orthorhombic BiNbO4 (100)/monoclinic SnNb2O6 (100), fit 2
functional: r²SCAN+rVV10
work of separation (WoS): 0.556 J m-2
shortest nearest-neighbor distance across the interface: 2.19 angstrom
interface dipole potential step ΔV: -0.146 eV

Ti2GaN (R-3m)
functional: r2SCAN
rigidity modulus: 105 GPa
Young's modulus: 261 GPa